r2SCAN predicts that Ti4Hg2InC3 (P3m1, trigonal) has a heat of formation of -0.69 eV/atom.
r2SCAN predicts that Al17O24(AsO4) (R3) has a heat of formation of -3.12 eV/atom.
PBEsol predicts that TiTaW3Cd (P4/nmm) has a shear modulus of 90 GPa and an elastic modulus (E) of 232 GPa.
r2SCAN predicts that Zr15Co13Bi15 (I-4m2) has a heat of formation of -0.40 eV/atom.
r2SCAN+rVV10 predicts that Ta3AlC2 MAX phase has a compression modulus of 242 GPa.
r2SCAN gives the (111) surface of SrNiO2 (Pnma) (no spin) a γ_surf of 1.13 J m-2.
r2SCAN gives GaTiV2N2 (P3m1) a calculated Eg of 0.00 eV.
r2SCAN+rVV10 predicts that CsHf8Sb4Te8 (P-6m2, hexagonal) has a shear modulus of 12 GPa and an elastic modulus (E) of 29 GPa.